formula; symmetry; theory; remark; formation energy [eV per atom]
Rb2K2Au4SeS3; Imm2; DFT-r2SCAN; -; -0.9
InGaPSb; Cc; BEEF-vdW; -; -0.2
WV2C3; Amm2; DFT-PBEsol; -; -0.2
NbMoPtAl5; Pmm2; TPSS; doubtful: it includes the strain energy of another functional's geometry; -0.5
Y2MnCo2; Immm; TM; doubtful: it includes the strain energy of another functional's geometry; -0.1
Zr3MoIr2; Cmmm; MS2; doubtful: it includes the strain energy of another functional's geometry; -0.6
AgCuZnSiSe4; I-4; r2SCAN+D3(BJ)-ATM; -; -0.4
Si3Ge2Sn; P3m1; rSCAN; doubtful: it includes the strain energy of another functional's geometry; 0.1
Zr4AgZn; P4/mmm; DFT-HSE06; doubtful: it includes the strain energy of another functional's geometry; -0.2
Sr3CaSiGeO8; C2; DFT-PBEsol; -; -2.8
HfZrAsP; P-6m2; OFR2; doubtful: it includes the strain energy of another functional's geometry; -1.4
YPdAu4; R3m; DFT-r2SCAN; -; -0.6
Fe4AsP; Imma; PET-OMat-S (machine-learned potential); not the ground state; -0.2
ZrTaIr6; P4/mmm; PET-MAD-S 1.6 (machine-learned potential); -; -0.8
MgAgInSn; P3m1; SOGGA; -; 0.0
In3AsS2; Immm; RPA@r2SCAN; -; -0.5
YPtAuAg; I-4m2; DFT-PBEsol; -; -0.7
Cs2NaIrCl6; Fm-3m; DFT-r2SCAN; -; -1.7
CsSnP; R3m; DFT-HSE06; -; -0.3
Ba2Cu; P-3m1; DFT (LDA); -; 0.1
Pt2CuAl5; Pm; DFT-PBEsol; -; -0.5
LaLu3N2Se2F2; Cm; DFT-PBEsol; -; -2.3
ScMnPt2; I4/mmm; DFT-r2SCAN; -; -1.0
VSnS2Te2; P3m1; rVV10; -; -0.4